spinel Mn$_{2}$ZnO$_{4}$ | HSE06 hybrid DFT | calculated band gap: 3.1 eV; vs measured: band gap = 1.7 eV (spinel, p-type)
Hf2TiTe2 (I4/mmm) | optB86b-vdW | calculated band gap: 0.0 eV
Bi$_{2}$Sr$_{2}$O$_{2}$S$_{3}$ (C2/m) | HSE06 hybrid DFT | calculated band gap: 2.1 eV
HfBa$_{2}$O$_{4}$ (I4/mmm) | r2SCAN meta-GGA | calculated band gap: 3.9 eV